Calculated properties

| Formula | System | Theory | Remark | Result |
|---|---|---|---|---|
| gas-phase reaction Ti(NMe2)3(OtBu) → Ti(NMe2)3(OH) + Me2C=CH2 | - | r2SCAN-D4//PBE0-D3(BJ) | not checked against measurements | enthalpy change of the reaction at 298 K 77.0 kJ mol⁻¹ |
| gas-phase reaction ZrCp(NMe2)3 → ZrCpH(NMe2)2 + MeN=CH2 | - | CCSD(T)//PBE0-D3(BJ) | not checked against measurements | enthalpy change of the reaction at 298 K 177.3 kJ mol⁻¹ |
| the gas-phase reaction Ni(CH2CHCH2)Cp → Ni + cyclo[CH(CH2CHCH2)CHCHCHCH] | - | rev-vdW-DF2//PBE0-D3(BJ) | not checked against measurements; a ground state's spin is unsure | molar reaction enthalpy at 298 K 422.2 kJ mol⁻¹ |
| homogeneous gas reaction CuCl + SiH2 → Cu(SiH2Cl) (bond insertion) | - | CCSD(T)//ωB97X-D3(BJ) | the same calculation in ωB97M-V missed its lab check on transition metals' reaction enthalpies | ΔH of reaction at 298 K -246.3 kJ mol⁻¹ |
| gas-phase reaction Sc(OiPr)3 → Sc(OH)(OiPr)2 + propene | - | CCSD(T)//PBE0-D3(BJ) | not checked against measurements | enthalpy change of the reaction at 298 K 64.3 kJ mol⁻¹ |
| gas-phase reaction Al(iPr-amd)(C2H5)2 → Al(CH3CH(CH3)NC(CH3)NCHCH3)(C2H5)2 + CH3 | iPr-amd: N,N'-diisopropylacetamidinate | r2SCAN-D4//PBE0-D3(BJ) | not checked against measurements | molar reaction enthalpy at 298 K 280.7 kJ mol⁻¹ |
| gas-phase abstraction reaction of H atoms with SiH2Cl2 to give SiHCl2 and H2 | - | PW6B95-D3(BJ)//ωB97X-D3(BJ) | - | ΔH of reaction at 298 K -55.7 kJ mol⁻¹ |
| ligand redistribution Nb(CH3)3Cl2(g) + Si2H6(g) → NbH(CH3)2Cl2(g) + CH3SiH2SiH3(g) | - | PW6B95-D3(BJ)//ωB97X-D3(BJ) | not checked against measurements | ΔH of reaction at 298 K -6.3 kJ mol⁻¹ |
| ligand redistribution MoO2Cl2(g) + SiH(CH3)3(g) → MoH(O)2Cl(g) + SiCl(CH3)3(g) | - | ωB97M-V//ωB97X-D3(BJ) | not checked against measurements | ΔH of reaction at 298 K 4.4 kJ mol⁻¹; Gibbs free energy of reaction at 100 °C and 1 bar 1.6 kJ mol⁻¹; Gibbs free energy of reaction at 200 °C and 1 bar 0.7 kJ mol⁻¹; Gibbs free energy of reaction at 300 °C and 1 bar -0.3 kJ mol⁻¹; Gibbs free energy of reaction at 400 °C and 1 bar -1.3 kJ mol⁻¹ |
| gas-phase reaction CoCp2 + HF → CoCpF + CpH | - | ωB97M-V//PBE0-D3(BJ) in PySCF | not checked against measurements; unsure, as CCSD(T) disagrees; a ground state's spin is unsure | enthalpy change of the reaction at 298 K 49.1 kJ mol⁻¹ |
| gas-phase reaction AsH2I → AsH + HI | - | r2SCAN-D4//PBE0-D3(BJ) | not checked against measurements | enthalpy change of the reaction at 298 K 199.2 kJ mol⁻¹ |
| gas-phase reaction ZnH(iBu) → Zn + isobutane | - | PBE0-D3(BJ) | not checked against measurements | enthalpy change of the reaction at 298 K -40.0 kJ mol⁻¹; reaction entropy change at 298 K, 1 bar 103 J/(mol K) |
| the gas-phase protolysis MoCp(CO)2(NO) + CH3OH → Mo(CH3O)(CO)2(NO) + CpH | - | ωB97M-V//ωB97X-D3(BJ) | this method missed its lab check on transition metals' reaction enthalpies | ΔH of reaction at 298 K 143.3 kJ mol⁻¹; Gibbs free energy of reaction at 100 °C and 1 bar 136.1 kJ mol⁻¹; Gibbs free energy of reaction at 200 °C and 1 bar 134.5 kJ mol⁻¹; Gibbs free energy of reaction at 300 °C and 1 bar 133.0 kJ mol⁻¹; Gibbs free energy of reaction at 400 °C and 1 bar 131.6 kJ mol⁻¹ |
| the gas-phase ligand exchange AlF3 + SiH2I2 → AlF2I + SiH2FI | - | PW6B95-D3(BJ)//ωB97X-D3(BJ) | not checked against measurements | ΔH of reaction at 298 K -17.1 kJ mol⁻¹ |
| gas-phase reaction of NiCl2 with HCl giving the oxidative-addition product NiHCl3 | - | ωB97M-V//ωB97X-D3(BJ) | this method missed its lab check on transition metals' reaction enthalpies; a species has a lower, rearranged form | ΔH of reaction at 298 K 228.2 kJ mol⁻¹; Gibbs free energy of reaction at 100 °C and 1 bar 269.4 kJ mol⁻¹; Gibbs free energy of reaction at 200 °C and 1 bar 280.3 kJ mol⁻¹; Gibbs free energy of reaction at 300 °C and 1 bar 291.2 kJ mol⁻¹; Gibbs free energy of reaction at 400 °C and 1 bar 301.9 kJ mol⁻¹ |
| gas-phase reaction Al(CH3)3 + SiH3OSiOSiH3 → Al(Si(CH3)(OSiH3)2)(CH3)2 | second reactant: a molecular model of a twofold Si, which is a silylene; surface modeled: silica | PW6B95-D3(BJ)//ωB97X-D3(BJ) | not checked against measurements; the new group bends back onto the metal, which a surface may not allow | ΔH of reaction at 298 K -136.2 kJ mol⁻¹ |
| gas-phase reaction Cu(NEtMe) → CuH + MeN=CHMe | - | r2SCAN-D4//PBE0-D3(BJ) | not checked against measurements | enthalpy change of the reaction at 298 K 59.3 kJ mol⁻¹ |
| the gas-phase reaction Hf(CH3O)(MeCp)2(CH3) + Si(OH)(NH2)3 → Hf(OSi(NH2)3)(MeCp)2(CH3) + CH3OH | second reactant: a molecular model of a silanol on nitride; surface modeled: silicon nitride | r2SCAN-D4//ωB97X-D3(BJ) | not checked against measurements | ΔH of reaction at 298 K -24.4 kJ mol⁻¹ |
| the gas-phase protolysis Ru(C2H5)Cp(CO)2 + H2O2 → Ru(OOH)Cp(CO)2 + C2H6 | - | PW6B95-D3(BJ)//ωB97X-D3(BJ) | the same calculation in ωB97M-V missed its lab check on transition metals' reaction enthalpies | ΔH of reaction at 298 K -22.4 kJ mol⁻¹ |
| the gas-phase reaction WOCl3 → WCl3 + O | - | PBE0-D3(BJ) | not checked against measurements | molar reaction enthalpy at 298 K 651.1 kJ mol⁻¹; ΔS at 298 K and 1 bar 130 J/(mol K) |
| gas-phase reaction Al(CH3CH(CH2)CH3)2(hfac) → Al(CF2C(O)CHC(CF3)O)(CH3CH(CH2)CH3) + CH3CH(CH2F)CH3 | hfac: hexafluoroacetylacetonate | r2SCAN+rVV10//PBE0-D3(BJ) | not checked against measurements | molar reaction enthalpy at 298 K 117.9 kJ mol⁻¹ |
| gas-phase reaction AlH(CH3)2 + CH3OH → AlH(CH3O)(CH3) + CH4 | - | PBE0-D3(BJ)//ωB97X-D3(BJ) | - | ΔH of reaction at 298 K -139.2 kJ mol⁻¹ |
| gas-phase reaction Si(CH3)3(OCH3) + cyclo[NHSiH2NHSiH2] → Si(CH3)3(cyclo[NSiH2NHSiH2]) + CH3OH | second reactant: a molecular model of a silazane ring of two Si; surface modeled: silicon nitride | r2SCAN-D4//ωB97X-D3(BJ) | not checked against measurements; a structure keeps a stray imaginary mode | ΔH of reaction at 298 K 23.9 kJ mol⁻¹ |
| homogeneous gas reaction Al(CH3)3 + SiCl2 → Al(SiCl2CH3)(CH3)2 (bond insertion) | - | ωB97M-V//ωB97X-D3(BJ) | - | ΔH of reaction at 298 K -142.1 kJ mol⁻¹; Gibbs free energy of reaction at 100 °C and 1 bar -85.0 kJ mol⁻¹; Gibbs free energy of reaction at 200 °C and 1 bar -69.0 kJ mol⁻¹; Gibbs free energy of reaction at 300 °C and 1 bar -53.0 kJ mol⁻¹; Gibbs free energy of reaction at 400 °C and 1 bar -37.1 kJ mol⁻¹ |